Computed values

Y2Ti4In3C3 [C2/c, #15] by r2SCAN → electrons per atom (filled shells, Y 4d) 2.1, electrons per atom (filled shells, Ti 3d) 2.7, band centre from the Fermi level (filled shells, Ti 3d) -2.14 eV, electrons per atom (filled shells, In 5s) 1.0, band centre from the Fermi level (filled shells, In 5s) -6.18 eV, electrons per atom (filled shells, In 5p) 2.5
Sr2Ni9Ga [Cmmm, #65] by r2SCAN → electrons per atom (filled shells, Ni 3d) 8.9, band centre from the Fermi level (filled shells, Ni 3d) -1.72 eV, electrons per atom (filled shells, Ga 4s) 1.4, band centre from the Fermi level (filled shells, Ga 4s) -7.09 eV, electrons per atom (filled shells, Ga 4p) 2.7, band centre from the Fermi level (filled shells, Ga 4p) -3.28 eV
ScPdSn [P-62m, #189] by r2SCAN → electrons per atom (filled shells, Sc 3d) 1.8, band centre from the Fermi level (filled shells, Sc 3d) -1.81 eV, electrons per atom (filled shells, Pd 4d) 9.3, band centre from the Fermi level (filled shells, Pd 4d) -3.31 eV, electrons per atom (filled shells, Sn 5s) 1.4, band centre from the Fermi level (filled shells, Sn 5s) -7.95 eV
Y4Pd2In5 [P2/m, #10] by r2SCAN → electrons per atom (filled shells, Y 4d) 2.0, band centre from the Fermi level (filled shells, Y 4d) -2.22 eV, electrons per atom (filled shells, Pd 4d) 9.3, band centre from the Fermi level (filled shells, Pd 4d) -3.55 eV, electrons per atom (filled shells, In 5s) 1.1, band centre from the Fermi level (filled shells, In 5s) -5.60 eV
Na2LiMnAs2 [Ibam, #72] by r2SCAN → electrons per atom (filled shells, Mn 3d) 5.5, band centre from the Fermi level (filled shells, Mn 3d) -3.27 eV, electrons per atom (filled shells, As 4s) 1.7, band centre from the Fermi level (filled shells, As 4s) -10.42 eV, electrons per atom (filled shells, As 4p) 4.5, band centre from the Fermi level (filled shells, As 4p) -2.19 eV
NbCo4Ru [F-43m, #216] by r2SCAN → electrons per atom (filled shells, Nb 4d) 4.4, band centre from the Fermi level (filled shells, Nb 4d) -2.81 eV, electrons per atom (filled shells, Co 3d) 7.7, band centre from the Fermi level (filled shells, Co 3d) -3.05 eV, electrons per atom (filled shells, Ru 4d) 7.4, band centre from the Fermi level (filled shells, Ru 4d) -2.59 eV
La2IrPt3Ga4 [P-4m2, #115] by r2SCAN → electrons per atom (filled shells, Pt 5d) 8.9, band centre from the Fermi level (filled shells, Pt 5d) -3.70 eV, electrons per atom (filled shells, Ga 4s) 1.2, band centre from the Fermi level (filled shells, Ga 4s) -6.88 eV, electrons per atom (filled shells, Ga 4p) 2.1, band centre from the Fermi level (filled shells, Ga 4p) -3.32 eV
Li3Sc3USe8 [R-3m, #166] by r2SCAN → electrons per atom (filled shells, Sc 3d) 1.6, electrons per atom (filled shells, U 6d) 2.5, electrons per atom (filled shells, U 5f) 2.9, band centre from the valence band top (filled shells, U 5f) -1.05 eV, electrons per atom (filled shells, Se 4p) 4.8, band centre from the valence band top (filled shells, Se 4p) -3.08 eV